First-principles data

r²SCAN+SOC predicts that a neutral vacant zirconium site (VZr) (site 2 of 2) in Zr3Pt4Sb4 (I-42m) (33-atom cell, from the pure elements) (remark: doubtful: it includes the strain energy of another functional's geometry) has a formation enthalpy of 4.54 eV.